tetragonal intermetallic FeCo2Cu (No. 123) by PBEsol => formation energy 0.08 eV/atom
trigonal cadmium magnesium oxide (CdMg2O3) (No. 156) by WC (remark: doubtful: it includes the strain energy of another functional's geometry) => formation energy -2.11 eV/atom
trigonal zirconium niobium nitride (ZrNbN2) (No. 156) by PET-MAD-S 1.6 (machine-learned potential) => formation energy -1.25 eV/atom
θ-dinickel silicide by MACE-MPA-0 (machine-learned potential) => formation energy -0.50 eV/atom [measured: Ni2Si (δ, orthorhombic, Pnma): formation enthalpy = -33.6 kcal/mol]